Computed values

[revTPSS] orthorhombic Mg2Ag5 (Immm, orthorhombic), Au-on-Mg substitution, x_Au = 25%: electronic density of states near the Fermi level (within about 0.4 eV) = 0.281 states/eV per atom
[WC] Ba2Pd4BiAs3 (I4mm), Cu substituting for Pd, 12.5% Cu: electronic density of states near the Fermi level (within about 0.4 eV) = 0.421 states/eV per atom
[revTPSS] cubic PdSi (P213, cubic), Sn-on-Si substitution, substitution level 1/16: electronic density of states near the Fermi level (within about 0.4 eV) = 0.378 states/eV per atom
[PBEsol] MnP-type NiSi, Sb-on-Si substitution, substitution level 1/16: electronic density of states near the Fermi level (within about 0.4 eV) = 0.291 states/eV per atom
[RPBE] hexagonal LaPd2Ga3 (P6/mmm, hexagonal): electronic density of states near the Fermi level (within about 0.4 eV) = 0.411 states/eV per atom
[RPBE] Co3PdGeSi3 (R3), Al substituting for Co, 16.7% Al (remark: doubtful: the average over energy may be far from the value at the Fermi level itself, and can even change the other way): electronic density of states near the Fermi level (within about 0.4 eV) = 0.422 states/eV per atom
[PBEsol] L12 ScPd3 (Pm-3m, cubic), neutral Sc-site vacancy, 32-atom simulation cell (remark: doubtful): electronic density of states near the Fermi level (within about 0.4 eV) = 0.729 states/eV per atom
[LDA] cubic BaSrNiAsO6 (F-43m, cubic), neutral Ba-site vacancy, 40-atom simulation cell (remark: doubtful): electronic density of states near the Fermi level (within about 0.4 eV) = 0.647 states/eV per atom
[r²SCAN] tetragonal Fe2Co3Cu3 (P4mm, tetragonal), Zn-on-Cu substitution (next to 4 Co, 4 Cu and 4 Fe), x_Zn = 16.7%: electronic density of states near the Fermi level (within about 0.4 eV) = 0.670 states/eV per atom, degree of spin polarisation around EF = -58.71 %, total magnetic moment per cell = 21.73 μB, largest local magnetic moment (spin contribution) = 2.912 μB
[PBE] tetragonal Hf2Ge (I4/mcm, tetragonal): electronic density of states near the Fermi level (within about 0.4 eV) = 0.428 states/eV per atom
[PBEsol] CoPtAl2 (P4/mmm), Cu substituting for Co, 1 in 8: electronic density of states near the Fermi level (within about 0.4 eV) = 0.442 states/eV per atom, degree of spin polarisation around EF = -3.26 %, total magnetic moment per cell = 4.098 μB, largest local magnetic moment (spin contribution) = 0.753 μB
[PBE] orthorhombic Mo3ReS8 (Pmm2, orthorhombic), Se-on-S substitution (site 1 of 4), substitution level 1/16: electronic density of states near the Fermi level (within about 0.4 eV) = 0.205 states/eV per atom
[PBEsol] monoclinic V2TaTiC4 (P2/c, monoclinic): electronic density of states near the Fermi level (within about 0.4 eV) = 0.418 states/eV per atom
[optB86b-vdW] orthorhombic ordered Ta0.25Nb0.75O2 (Pmmm, orthorhombic): electronic density of states near the Fermi level (within about 0.4 eV) = 0.467 states/eV per atom
[PBE] rhombohedral Sb (R-3m), neutral Sb vacancy, 32-atom cell: electronic density of states near the Fermi level (within about 0.4 eV) = 0.338 states/eV per atom
[optB88-vdW] trigonal NbWSe3Te (P3m1, trigonal) (remark: doubtful: the average over energy may be far from the value at the Fermi level itself, and can even change the other way): electronic density of states near the Fermi level (within about 0.4 eV) = 0.472 states/eV per atom
[optB88-vdW] hexagonal CrNbS4 (P-6m2, hexagonal), neutral S-site vacancy (next to 3 Cr), 24-atom simulation cell: electronic density of states near the Fermi level (within about 0.4 eV) = 0.617 states/eV per atom, degree of spin polarisation around EF = 27.77 %, total magnetic moment per cell = 7.777 μB, largest local magnetic moment (spin contribution) = 2.059 μB
[PBEsol] CaCu5-type LaNi5, neutral La-site vacancy, 36-atom simulation cell: electronic density of states near the Fermi level (within about 0.4 eV) = 1.216 states/eV per atom, degree of spin polarisation around EF = -37.37 %, largest local magnetic moment (spin contribution) = 0.482 μB
[PBE+D3(BJ)] hexagonal TaMoS2Te2 (P-6m2, hexagonal), neutral Cu interstitial, 24-atom simulation cell: electronic density of states near the Fermi level (within about 0.4 eV) = 0.569 states/eV per atom
[PBE] trigonal PtNi2 (P-3m1, trigonal), neutral Ni-site vacancy, 27-atom simulation cell: electronic density of states near the Fermi level (within about 0.4 eV) = 1.445 states/eV per atom, degree of spin polarisation around EF = -62.63 %, total magnetic moment per cell = 14.28 μB, largest local magnetic moment (spin contribution) = 0.811 μB
[PBEsol] cubic Zr4C3N (Pm-3m, cubic): electronic density of states near the Fermi level (within about 0.4 eV) = 0.201 states/eV per atom, E_mix (ref. ZrN and ZrC, both Fm-3m) = -39.86 meV/atom
[optB88-vdW] trigonal LiCu3In2 (P-3m1, trigonal): electronic density of states near the Fermi level (within about 0.4 eV) = 0.367 states/eV per atom
[PBEsol] trigonal Hf3CN2 (P-3m1, trigonal), B-on-N substitution, x_B = 12.5%: electronic density of states near the Fermi level (within about 0.4 eV) = 0.228 states/eV per atom
[PBEsol] hexagonal NbWC2 (P-6m2, hexagonal): electronic density of states near the Fermi level (within about 0.4 eV) = 0.338 states/eV per atom
[rev-vdW-DF2] hexagonal ZrCl3 (P63/mcm, hexagonal), Hf-on-Zr substitution, doped with 25% hafnium and biaxially strained by +1.6% in the (0001) plane (remark: doubtful): electronic density of states near the Fermi level (within about 0.4 eV) = 0.695 states/eV per atom
[rev-vdW-DF2] rhombohedral ordered TiTa0.5Nb0.5C2 (R3m, rhombohedral): electronic density of states near the Fermi level (within about 0.4 eV) = 0.301 states/eV per atom
[PBEsol] tetragonal IrRh2Sn (I4/mmm, tetragonal) (remark: doubtful): electronic density of states near the Fermi level (within about 0.4 eV) = 0.985 states/eV per atom
[r²SCAN] NbSSe, two-dimensional (2D) nanosheet (remark: doubtful): electronic density of states near the Fermi level (within about 0.4 eV) = 0.673 states/eV per atom
[WC] hexagonal Ca2Sc2CP2 (P-6m2, hexagonal), Ge-on-P substitution, x_Ge = 25%: electronic density of states near the Fermi level (within about 0.4 eV) = 0.283 states/eV per atom
[r²SCAN] antiperovskite MgCNi3 (remark: doubtful): electronic density of states near the Fermi level (within about 0.4 eV) = 0.645 states/eV per atom
[r2SCAN+rVV10] rhombohedral ordered In0.6Ga0.4Sb (R3m, rhombohedral) (remark: doubtful): electronic density of states near the Fermi level (within about 0.4 eV) = 0.034 states/eV per atom
[PBEsol] orthorhombic ordered WGe0.25Si1.75 (Amm2, orthorhombic), Ga-on-Si substitution (site 3 of 5), substitution level 1/14: electronic density of states near the Fermi level (within about 0.4 eV) = 0.195 states/eV per atom